DFT results

* Mo₀.₅W₀.₅Se₂/MoSe₂ bilayer: r2SCAN+rVV10 with HSE06 band edges (remark: this method failed a lab check: barrier for holes) hole barrier from the lower sheet into the upper -0.192 eV
* tetragonal IrO₂(110) grown on tetragonal SmSF(001): r2SCAN+rVV10 shortest distance across 2.31 Å, interface dipole 0.0392 eV
* cubic Tl₂PtCl₆(100) grown on monoclinic La₂SiO₅(010): r2SCAN+rVV10 work of separation 0.452 J/m², shortest distance across 2.31 Å, interface dipole -0.0276 eV
* cubic LuPd(110)/orthorhombic LaYO₃(100) stack: r2SCAN+rVV10 with HSE06 band edges (remark: this method failed a lab check: a barrier's change between two metals on one substrate) electron barrier 1.73 eV, hole barrier 4.63 eV